In the lab, SiC (P63mc) shows a band gap of 3.26 eV (4H, 300 K).
Q: What does r²SCAN give for 4H-SiC?
A: The theoretical band-gap energy is 2.61 eV.

When unstrained SiO2 (quartz, P3121) is measured, the band gap is 9.0 eV (approximate).
Task: estimate the HSE06 result for SiO2 [C2221] (-3% biaxial strain in the (100) plane).
Answer: theoretical band-gap energy 7.65 eV